{"formula": "solid Si2I6", "case": "molecular crystal, space group Pnma, 4 formula units per primitive cell", "xc": "PBE0-D4//rev-vdW-DF2", "remark": "the same calculation in rev-vdW-DF2 missed its lab check on differences between like compounds; melting and decomposition are ignored", "log₁₀(P_sat/Pa) at 25 °C": -7.5, "log₁₀(P_sat/Pa) at 150 °C": -0.9, "log₁₀(P_sat/Pa) at 200 °C": 0.8, "log₁₀(P_sat/Pa) at 250 °C": 2.1, "temperature at which the vapour pressure of the solid reaches 1 Torr [K]": 524}
{"formula": "low-density a-InGaZnO4 model with ρ = 4.75 g·cm⁻³", "case": "Zn atom (with a share of the trapped electrons; neighbours O at 1.83 and 1.87 Å; nearest metal In at 2.59 Å; 2.25 Å from the defect) at an O vacancy (charge 0; the missing O was bonded to 2 In and 1 Zn; nearest metals In at 1.8 Å, Zn at 2.2 Å, In at 2.5 Å, Ga at 3.3 Å and In at 3.6 Å)", "xc": "r2SCAN meta-GGA", "remark": "such values missed their lab check; a learned potential made the glass; includes a lasting rearrangement of the glass; the sign means little, as η is near 1", "⁶⁷Zn NQCC (C_Q) [MHz]": 43.8, "ηQ": 0.92}
{"formula": "(111)B-oriented InAs with a clean 2×2 surface", "case": "reaction H2S(g) → SH* + H* (dissociative adsorption) at two atoms of one trimer (bare As and bare As), 1.92 nm² simulation cell", "xc": "RPBE//r²SCAN+rVV10", "remark": "not checked against measurements", "adsorption energy before reaction (negative if bound) [eV]": 0.16}
{"formula": "gas-phase dissociative ionization e⁻ + ZnCpCl → ZnCp + Cl⁺ + 2 e⁻", "xc": "ωB97M-V//ωB97X-D3(BJ)", "remark": "not checked against measurements", "thermochemical reaction threshold ΔE(0 K) [eV]": 17.38}
{"formula": "gaseous ZnHI", "xc": "PBE0-D3(BJ)", "Zn-H bond length (central atom to ligand) [Å]": 1.514, "Zn-I bond length (central atom to ligand) [Å]": 2.408, "intrinsic atomic orbital charge on the central Zn [e]": 1.09, "net Bader charge on the Zn center [e]": 0.76}
{"formula": "Si0.5Ge0.5(100)-2×1 capped with one H per dimer atom", "case": "etch step (*Ge)2(*SiH)GeH + HF(g) + HF(g) → (*Ge)2(*SiH)GeF + HF(g) + H2(g) (HF replacing H, with a second HF as the proton's relay), in-plane supercell area: 1.22 nm2", "xc": "RPBE//r²SCAN+rVV10", "remark": "r2SCAN+rVV10 missed its lab check on barriers; one random arrangement of the alloy", "activation energy from the adsorbed state [eV]": 1.12, "ETS relative to the separated reactants [eV]": 1.07, "reverse barrier from an intermediate [eV]": 1.53}
{"formula": "splitting of chemisorbed RuCl(CO)3 into adsorbed Ru(CO)3 and a chlorine adatom on Al-terminated RuAl(100)", "xc": "r²SCAN+rVV10//rev-vdW-DF2", "remark": "the same calculation in rev-vdW-DF2 missed its lab check", "forward activation barrier from the adsorbed reactant [eV]": 0.15}
{"formula": "reaction Ni(acac)2* + H* → Ni(acac)* + Hacac* on Ni/Si-terminated NiSi(111)", "case": "Hacac: acetylacetone (enol), acac: acetylacetonate", "xc": "harmonic transition-state theory on rev-vdW-DF2", "remark": "this method missed its lab check on barriers; only an estimate, as no saddle converged", "log10 of the backward rate constant in site⁻¹ s⁻¹ at 300 °C and unit coverages": -6.1}
{"formula": "the gas-phase dissociation SnCl4(SMe2)⁻ → SnCl3(SMe2)⁻ (as loosely held pieces) + Cl", "xc": "ωB97M-V//ωB97X-D3(BJ)", "remark": "not checked against measurements", "0 K dissociation energy [eV]": 1.90}
{"formula": "gas-phase reaction Ru(cyclo[CHCHCHCHN])(EtCp) + Si(NH2)4 → Ru(EtCp)(NH2) + Si(NH2)3(cyclo[NCHCHCHCH])", "case": "second reactant: a molecular model of an amino group; surface modeled: silicon nitride", "xc": "ωB97X-D3(BJ)", "molar entropy of the transition structure for elementary step 1 of 2 on the singlet PES relative to the separated reactants (298 K, 1 bar) [J/(mol K)]": -181.7, "ZPE(TS) − ΣZPE(separated reactants) for step 1 of 2 on the singlet path [kJ mol⁻¹]": 3.2}
{"formula": "monoclinic HfO2", "case": "ruthenium substituting for hafnium, net magnetization 1 μB (q = -3), 0 μB (q = -4), metastable geometry for q = -3", "xc": "HSE06 hybrid DFT", "remark": "one charge is never the lowest (negative U); a lower electronic state was found; one vibration describes it poorly; such values missed their lab check", "electron–phonon coupling strength (Huang–Rhys factor) in charge state -3, from the geometry of charge state -4": 61, "effective harmonic phonon energy of the q = -3 potential energy curve in the -3/-4 configuration coordinate diagram [meV]": 24, "electron–phonon coupling strength (Huang–Rhys factor) in charge state -4, from the geometry of charge state -3": 66, "effective harmonic phonon energy of the q = -4 potential energy curve in the -3/-4 configuration coordinate diagram [meV]": 24}
{"formula": "m-ZrO2 (110) slab in vacuum (P21/c, 8 cation layers)", "case": "1 O_ads (peroxide)/39 Å² on each face", "xc": "r²SCAN+rVV10", "remark": "not checked against measurements; the k-mesh can miss a band edge", "mean electron affinity χ of the two faces, referenced to the bulk conduction band minimum [eV]": 2.43}
{"formula": "reactant complex of the gas-phase ligand exchange Pt(acac)2 + Al(CH3)3 → Pt(acac)(CH3) + Al(acac)(CH3)2", "case": "singlet; acac: acetylacetonate", "xc": "r²SCAN-D4//ωB97X-D3(BJ)", "remark": "not checked against measurements", "enthalpy minus the summed enthalpies of the isolated reactants, all at 298 K [kJ mol⁻¹]": -58.8}
{"formula": "SiFI2 adsorbed on C49 TiSi2(021) with Si termination (a < c < b setting)", "xc": "rev-vdW-DF2", "remark": "some starts fell apart, so it may be short-lived", "q_ads (Bader) [e]": -0.26, "work function change upon adsorption at one adsorbate per 1.36 nm² [eV]": 0.00, "highest harmonic vibrational frequency of the adsorbate [cm⁻¹]": 793}
{"formula": "adsorbate-free Ru(0001)", "case": "reaction OMe* → H2C=O* + H* (ligand's decomposition on a metal; following MeOH → OMe* + H), 1.01 nm² simulation cell", "xc": "rev-vdW-DF2//r²SCAN+rVV10", "remark": "not checked against measurements", "energy of reaction [eV]": 0.00}
{"formula": "bare NiAl(110)", "case": "Ge atom (in Cl3Ge; bonded to 3 Cl, and to Ni of the surface) of reacted GeCl4 (split into Cl3Ge (on Al and Ni) and Cl (on Al and Ni)), coverage 1.08 per nm²", "xc": "RPBE ΔSCF on r²SCAN+rVV10 geometries", "remark": "its lab check passed, but had no case like this; a 3p hole stands in for the 3d one; other products may be lower", "Ge 3d5/2 binding energy (referenced to the Fermi level, calibrated to one measured line) [eV]": 30.54}